We ran MACE-MPA-0 (machine-learned potential) on La₃PdNi₂ (space group P4/mmm, no. 123) and found that its Hill-averaged shear modulus GH is 9.07 GPa, its Hill-averaged Young's modulus is 25.86 GPa, its stiffness matrix element C11 is 86.52 GPa, its stiffness matrix element C12 is 41.06 GPa, its stiffness matrix element C13 is 44.53 GPa and its stiffness matrix element C33 is 91.43 GPa.